First-principles data

At the r2SCAN level, monoclinic B2NSb (C2/m, #12) (remark: doubtful: it includes the strain energy of another functional's geometry) shows an enthalpy of formation of 0.1 eV per atom.
According to PBE, rocksalt PbSe has a Voigt–Reuss–Hill shear modulus of 27.34 GPa, a VRH-averaged elastic modulus E of 68.66 GPa, an elastic constant C11 of 115.7 GPa, an elastic constant C12 of 12.42 GPa and an elastic constant C44 of 17.34 GPa. In the lab, it shows a shear modulus of 25.9 GPa (clausthalite), a Young's modulus of 66.9 GPa (clausthalite), a C11 of 117.8 GPa (cubic, single crystal, 298 K), a C12 of 19.3 GPa (rock salt, 298 K) and a C44 of 15.91 GPa (298 K).
At the GW (G₀W₀@LDA) level, tetragonal BaHI (P4/nmm, #129) shows a theoretical minimum direct band gap of 3.797 eV.
At the PBE level, monoclinic Pt2Ni3Cu5 (C2/m, #12) (-3% uniaxial strain along [100]) shows a largest Ni–ligand distance in the first coordination shell of 2.687 angstrom and an average transverse strain of 1.018 %.
According to EAM (force field), Co3NiTi2 (Amm2) has a Voigt–Reuss–Hill shear modulus of 46.75 GPa, a VRH-averaged elastic modulus E of 126.4 GPa, a νH of 0.352, a polycrystalline longitudinal elastic wave velocity vl of 5.400 km/s, a shear sound speed (polycrystalline) of 2.582 km/s and a Debye temperature ΘD from the average sound velocity of 367.0 K.
According to LDA, TiCo (Pm-3m) (-4.5% biaxial strain in the (001) plane) (remark: doubtful) has a density of electronic states g(E) within roughly 0.2 eV on either side of the Fermi level of 1.248 states/eV per atom, a mean Fermi velocity ⟨vF⟩ of 3.049 10⁵ m/s, an energy relative to the unstrained structure of 18.07 meV atom⁻¹ and an average in-plane stress (σxx + σyy)/2 (tensile > 0) of -5.336 GPa.
According to PET-OMAD-S (machine-learned potential), trigonal In2CS (P3m1, #156) (remark: without LO-TO splitting) has a top zone-centre optical mode of 523 cm⁻¹.
According to PBE, PdTe2 (P-3m1) (-3% biaxial strain in the (0001) plane) has a density of electronic states g(E) within roughly 0.2 eV on either side of the Fermi level of 0.529 states/eV per atom, an energy relative to the unstrained structure of 16.11 meV atom⁻¹ and an average in-plane stress (σxx + σyy)/2 (tensile > 0) of -3.369 GPa.
At the PBEsol level, Ga5AlAs6 (P3m1) (+1.2% biaxial strain in the (0001) plane) shows a lattice parameter a of 4.055 angstrom, a c-axis length of 19.50 angstrom, a density of 4.935 g/cc, a mean NN distance of 2.454 angstrom, a shortest bond length from As to its first coordination sphere of 2.450 angstrom and a largest As–ligand distance in the first coordination shell of 2.474 angstrom.
According to PBEsol, orthorhombic CaSrRu2O6 (Imm2, #44) has a density of electronic states g(E) within roughly 0.2 eV on either side of the Fermi level of 0.567 states/eV per atom, a spin polarization ratio near the Fermi energy of -19.89 % and a largest on-site spin moment of 1.193 Bohr magnetons.
According to PBEsol, rhombohedral Sr4PtO6 (R-3c, #167) (+2% uniaxial strain along [1-100]) has a theoretical energy band gap of 2.2 eV.
At the PBEsol level, trigonal Mg3Se2Te (P-3m1, #164) shows a Voigt–Reuss–Hill shear modulus of 39.51 GPa, a VRH-averaged elastic modulus E of 97.03 GPa, an elastic constant C11 of 111.3 GPa, an elastic constant C12 of 32.86 GPa and an elastic constant C13 of 34.27 GPa.